Calculated properties

- 4H-silicon carbide, beryllium–magnesium complex (Be_Si–Mg_Si), 4H polytype, charge -1, spin 1/2, on the hexagonal site of Si and the hexagonal site of Si, about C1 symmetry, nucleus: C with 3 Si at 1.83 to 1.85 Å and 1 Mg at 2.12 Å, 3.38 Å from the atom with the most spin: r²SCAN on HSE06 geometries (remark: may be spin-contaminated; in a test radical the isotropic part was over 25% off the all-electron value) isotropic ¹³C hyperfine coupling constant 25.0 MHz, ¹³C anisotropic hyperfine parameter b (A∥ = a + 2b) 13.2 MHz